Within r2SCAN+U, AgCuF3 (Pbam) is found to have a maximum sphere-projected spin moment of 0.79 μ_B and an energy of the lowest competing magnetic order relative to the lowest altermagnetic order of -25 meV per magnetic atom.